Calculated properties

## a-InGaZnO4 (6.9 OH/nm²), surface Ga atom (bonded to 3 O, and to C of the adsorbate; 1.9 Å below the adsorbate-free surface's top heavy atom) beside reacted AlMe3 (split into C2H6Al (on O) and CH3 (on Ga)), coverage 0.86 per nm²
r2SCAN+rVV10 results
remark: one small patch, and a learned potential made the glass; the surface is metastable, as it has a lower form; other products may be lower
minimum Ga–O bond length: 1.86 Å
maximum Ga–O bond length: 1.91 Å
distance from surface Ga to the bonded C atom of the adsorbate: 1.95 Å

## gas-phase ion-pair formation e⁻ + GaMe(iBu) → GaMe⁺ + iBu⁻ + e⁻
r2SCAN-D4//ωB97X-D3(BJ) results
remark: not checked against measurements
0 K thermochemical limit for the reaction: 9.10 eV

## capture of a free electron by vapor-phase C2F5 with dissociation to CF3⁻ + CF2, parent molecule: pentafluoroethyl radical
B2GP-PLYP-D3(BJ)//ωB97X-D3(BJ) results
remark: not checked against measurements
0 K thermochemical limit for the reaction: 0.77 eV

## MeOH adsorbed on a free monolayer of WSe2, coverage 0.66 per nm², intact
HSE06-D3//r2SCAN+rVV10 results
remark: not checked against measurements
adsorption energy E_ads (negative = exothermic): -0.28 eV

## amorphous Si3N4 with 4.3 NH2 and 4.3 NH per nm², 1,2,4-triazole adsorbed, 1.16 nm² cell, gas at 10 Pa
transition-state theory on ωB97M-V//r2SCAN+rVV10 results
remark: not checked against measurements; one patch of a glass that a learned potential made; the slab has a lower form
log10(θ) at adsorption-desorption equilibrium for the intact molecule, 250 °C, reactions ignored: -3.0

## WSi2 (space group I4/mmm), gold substituting for silicon (Au_Si)
DFT-r2SCAN results
remark: not checked against measurements; may not be converged with the cell's size
solution energy of Au relative to bulk Au and bulk Si: 2.70 eV

## gaseous Sn(SH)4, name: tetrakis(sulfanyl)tin
ωB97M-V without VV10//ωB97X-D3(BJ) results
permanent dipole moment: 0.01 D

## adsorbate-free Au(111) surface, ordered monolayer of the thiol C10H5F17S (R-SH → RS* + ½ H2, R = 1H,1H,2H,2H-perfluorodecyl), 2.29 molecules per nm², 1 per cell
rev-vdW-DF2 results
remark: not checked against measurements; without the herringbone reconstruction
substrate work function before coating: 5.48 eV